| Formula | Symmetry | Functional | Result |
|---|---|---|---|
| IrAsP | P2_1/c | r2SCAN shifted to the HSE06 gap | refractive index at 589 nm for light polarized at 30° to a 4.54; refractive index n for 589 nm light polarised at 52° to the c axis 4.87; refractive index for 589 nm light polarised parallel to the b-axis 5.16 |
| K2CuGeBr5 | Cmc2_1 | r2SCAN+rVV10 shifted to the HSE06 gap | RI at 589 nm (along a) 2.09; refractive index for 589 nm light polarised parallel to the b-axis 2.04; real part of the refractive index for E ∥ c at 589 nm 2.02 |
| Ba2Sr2Bi2S | I4/mmm | r2SCAN+rVV10 shifted to the HSE06 gap | refractive index perpendicular to the c axis at 589 nm 3.66; real part of the refractive index for E ∥ c at 589 nm 3.60 |
| Rb2HoBiSe4 | P2/m | r2SCAN+rVV10 shifted to the HSE06 gap | refractive index (589 nm, nearly ⊥ ab plane) 2.62; refractive index at 589 nm for light polarized at 5° to a 2.96; refractive index for 589 nm light polarised parallel to the b-axis 2.96 |
| Cd2CoO4 | P2_1/c | r2SCAN+U shifted to the HSE06 gap | refractive index for 589 nm light polarised parallel to the b-axis 2.97; refractive index n for 589 nm light polarised at 42° to the c axis 2.98; refractive index at 589 nm for light polarized at 42° to a 3.12 |
| Cs2SnBr5Cl | I4mm | r2SCAN+rVV10 shifted to the HSE06 gap | refractive index perpendicular to the c axis at 589 nm 1.94; real part of the refractive index for E ∥ c at 589 nm 1.91 |
| KAgBeBr4 | P2_1/m | r2SCAN+rVV10 shifted to the HSE06 gap | refractive index for 589 nm light polarised parallel to the b-axis 1.86; refractive index n for 589 nm light polarised at 45° to the c axis 1.87; refractive index at 589 nm for light polarized at 28° to a 1.90 |
| CoP3O9 | P-1 | r2SCAN+U shifted to the HSE06 gap | real part of the refractive index at 589 nm with the electric field 31° off the b axis 1.70; refractive index at 589 nm for light polarized at 30° to a 1.75; refractive index n for 589 nm light polarised at 56° to the c axis 2.11 |